Simulation summary

DFT-r2SCAN gives the (001) surface of Cu6AgZn6 in I4/mmm a surface energy σ of 1.15 J/m2.
r²SCAN+rVV10 predicts that a (0001)-oriented surface of CoIr2SeS3 in R-3m, #166 (remark: may be polar) has a surface energy σ of 1.29 J/m2.
DFT-r2SCAN gives a (1 2 3)-oriented surface of Tb3Au5Zn6 in Immm, #71 a surface energy σ of 1.11 J/m2.
DFT-r2SCAN predicts that a (0 0 1)-oriented surface of Hf3Au4Sn4 in I-42m, #121 (remark: may be polar) has a surface energy σ of 1.36 J/m2.
r²SCAN+U predicts that a (1 0 1)-oriented surface of Sr6PbFe4O10Br4Cl2 in P-4m2, #115 (remark: may be polar) has a surface energy σ of 0.73 J/m2.
DFT-r2SCAN predicts that a (3 1 0)-oriented surface of Tl3TaO4 in I-43m, #217 (remark: perhaps lowered by a distortion) has a surface energy σ of 0.18 J/m2.
r²SCAN+rVV10 gives a (0 0 1)-oriented surface of Ag3TaS4 in I-42m, #121 (remark: may be polar) a surface energy σ of 1.11 J/m2.
r²SCAN+U gives a (1 0 -1)-oriented surface of Cr2TiO5 in C2/c, #15 (another cut) (remark: may be polar) a surface energy σ of 1.55 J/m2.